[transition-state theory on optB88-vdW//r2SCAN+rVV10 (no better than guessing on published processes)] bare Cu(111) versus methylated amorphous SiO2 (a model of SiOCH), with 2.8 Si-CH3 and 1.4 OH per nm², initial uptake of HfCl4 after the inhibitor acetylacetone (enol) (100 Pa; a full layer wherever it stays), precursor at 10 Pa (remark: r2SCAN+rVV10 missed its lab check on sticking probabilities; first steps on ideal surfaces, not a film's selectivity; one patch of a glass that a learned potential made; the limits are for a further step that takes 1 s or no time; the slab may have a lower form; this approach missed its lab check on selectivity; uptake on Cu(111) may be too high): lower limit of log10 of the uptake-rate ratio Cu(111)/SiOCH at 150 °C = -8.0, lower limit of log10 of the uptake-rate ratio Cu(111)/SiOCH at 250 °C = -9.0, lower limit of log10 of the uptake-rate ratio Cu(111)/SiOCH at 350 °C = -9.5, maximum log10 ratio of uptake rates, Cu(111) over SiOCH, at 150 °C (upper bound) = 0.1, maximum log10 ratio of uptake rates, Cu(111) over SiOCH, at 250 °C (upper bound) = 0.5, maximum log10 ratio of uptake rates, Cu(111) over SiOCH, at 350 °C (upper bound) = 1.0